[r2SCAN] La₂AsTe (space group P6₃/mmc): bulk modulus K = 63 GPa
[r2SCAN] Cd2HgZnSeTe3 (space group Pmm2): bulk modulus K = 45 GPa
[r2SCAN] GaCuTiMg (space group Pmmm): bulk modulus K = 102 GPa
[SevenNet-0 (machine-learned potential)] Au₃Ni₅ (space group Cmmm): bulk modulus K = 175 GPa